First-principles data

- diamond cubic Si, (Au_Si–Ga_Si) defect complex, charge -1, spin 1/2, about Cs symmetry, nucleus: Si with 4 Si at 2.36 Å, 3.83 Å from the atom with the most spin, mean of 2 alike: HSE06 hybrid DFT (remark: the isotropic part lacks core polarization) eigenvalue of A(²⁹Si) closest to zero -21.4 MHz, intermediate-magnitude principal value of the ²⁹Si hyperfine tensor -22.1 MHz, ²⁹Si HF tensor principal value Aii (largest in magnitude) -34.3 MHz
- uncovered AlN(10-10), band of the symmetric C-H stretch of CH3 bonded to N (6 modes per cell) at the reacting site after the step Hf(NMe2)4 → Hf(NMe2)3* + NMe2*, 0.9 nm² per periodic cell: rev-vdW-DF2 (remark: the product may have lower forms) average length of the bonds undergoing the stretching vibration 1.110 Å